First-principles data

mawbyite (PbFe2(AsO4)2(OH)2) was studied in r2SCAN+U, where its effective hole mass 13° away from the [101] direction equals 1.1 mₑ, its mh* along b equals 1.6 mₑ and its effective hole mass 2° away from the [10−1] direction equals 5.1 mₑ.
tetragonal Bi2Cu2HfO4S2 in I4/mmm, #139 was studied in r2SCAN, where its hole eff. mass (ab plane) equals 0.85 mₑ and its hole effective mass along c equals 1.8 mₑ.
orthorhombic PaI2Br2 in Pbam, #55 was studied in r2SCAN+rVV10, where its effective density of states for holes at T = 300 K equals 9.8e+19 cm^-3, its energy offset ΔE to the next same-spin valence band equals 0.00 eV and its depth of the opposite-spin valence-band top below the VBM equals 2.15 eV.
orthorhombic Sc4GaO in Cmcm, #63 was studied in r2SCAN, where its absolute value of the nuclear quadrupole coupling constant of oxygen equals 0.810 MHz and its highest pure quadrupole resonance frequency of oxygen equals 0.235 MHz.